Simulation summary

Crystal  System  Method  Remark  Result
low-density a-InGaZnO4 model with ρ = 4.75 g·cm⁻³  O atom (neighbours Ga at 1.83 Å (which has 4 O), Zn at 1.86 Å (3 O), Ga at 1.92 Å (3 O); 2.27 Å from the defect) at an O vacancy (charge 0; the missing O was bonded to 1 In, 1 Ga and 1 Zn; nearest metals Ga at 1.5 Å, In at 1.9 Å, Zn at 2.2 Å, Ga at 3.3 Å and Ga at 3.4 Å), spectral broadening 1 eV, measured ZnO peak used as the energy calibration standard  r²SCAN with a full core hole  such values missed their lab check; a learned potential made the glass  onset of the O K-edge absorption (where the cross-section reaches 0.25 Mb) 532.12 eV; centroid of the O K-edge absorption (over 528 to 548 eV) 538.70 eV; peak energy of the O K-edge absorption (1st of 2 peaks) 534.4 eV; peak energy of the O K-edge absorption (2nd of 2 peaks) 537.9 eV
a-In–Ga–Zn–O with cation ratio In:Ga:Zn = 4:1:1  hydroxyl's O at interstitial H (charge +1)  r²SCAN with half a core hole  such values missed their lab check; a learned potential made the glass; some sites aren't minima in HSE06; some sites include a lasting rearrangement of the glass  onset of the O K-edge absorption (where the cross-section reaches 0.25 Mb, with 1 eV broadening, calibrated to ZnO's measured peak, mean over the 5 sites where it's bonded to 3 In) 533.25 eV; centroid of the O K-edge absorption (over 528 to 548 eV, with 1 eV broadening, calibrated to ZnO's measured peak, mean over 16 sites) 539.97 eV; centroid of the O K-edge absorption (over 528 to 548 eV, with 1 eV broadening, calibrated to ZnO's measured peak, lowest of 16 sites) 539.53 eV; centroid of the O K-edge absorption (over 528 to 548 eV, with 1 eV broadening, calibrated to ZnO's measured peak, highest of 16 sites) 540.50 eV; scatter (1σ) of the centroid of the O K-edge absorption (over 16 sites) 0.26 eV; centroid of the O K-edge absorption (over 528 to 548 eV, with 1 eV broadening, calibrated to ZnO's measured peak, mean over the 3 sites where it's bonded to 2 In) 539.87 eV
a-In–Ga–Zn–O with cation ratio In:Ga:Zn = 5:1:6  O atom (of a hydroxyl; neighbours Zn at 2.10 Å (which has 4 O), In at 2.25 Å (6 O), In at 2.32 Å (6 O); H at 0.973 Å; 0.97 Å from the defect) at interstitial H (charge +1; as a hydroxyl; nearest metals Zn at 2.3 Å, Zn at 2.5 Å, In at 2.5 Å, In at 2.7 Å and In at 2.9 Å), spectral broadening 1 eV, measured ZnO peak used as the energy calibration standard  r²SCAN with a full core hole  such values missed their lab check; a learned potential made the glass  onset of the O K-edge absorption (where the cross-section reaches 0.25 Mb) 533.49 eV; centroid of the O K-edge absorption (over 528 to 548 eV) 538.77 eV; peak energy of the O K-edge absorption (1st of 2 peaks) 535.5 eV; peak energy of the O K-edge absorption (2nd of 2 peaks) 538.5 eV
a-In–Ga–Zn–O with cation ratio In:Ga:Zn = 1:1:2  O atom (neighbours Ga at 1.91 Å (which has 4 O), Zn at 1.98 Å (4 O), Zn at 2.11 Å (4 O), In at 2.45 Å (6 O), Zn at 2.45 Å (4 O)), no defects, quench no. 3, restructured to lower energy, spectral broadening 1 eV, energy calibration based on the experimental peak position of ZnO  r²SCAN with a full core hole  such values missed their lab check; a learned potential made the glass  onset of the O K-edge absorption (where the cross-section reaches 0.25 Mb) 532.29 eV; centroid of the O K-edge absorption (over 528 to 548 eV) 538.18 eV; peak energy of the O K-edge absorption (1st of 2 peaks) 533.5 eV; peak energy of the O K-edge absorption (2nd of 2 peaks) 536.0 eV
a-In–Ga–Zn–O with cation ratio In:Ga:Zn = 10:1:1  O atom (neighbours Zn at 1.93 Å (which has 4 O), In at 2.01 Å (4 O), In at 2.08 Å (6 O)), pristine, quenched model 4, 1 eV broadening, energies calibrated against the measured ZnO peak  r²SCAN with a full core hole  such values missed their lab check; a learned potential made the glass  onset of the O K-edge absorption (where the cross-section reaches 0.25 Mb) 531.28 eV; centroid of the O K-edge absorption (over 528 to 548 eV) 538.52 eV; peak energy of the O K-edge absorption (1st of 4 peaks) 534.2 eV; peak energy of the O K-edge absorption (2nd of 4 peaks) 535.4 eV; peak energy of the O K-edge absorption (3rd of 4 peaks) 538.3 eV; peak energy of the O K-edge absorption (4th of 4 peaks) 542.6 eV